Simulation summary

Crystal	Symmetry	Method	Calculated band gap [eV]
ScHfIrCo	F-43m	vdW-DF	0.00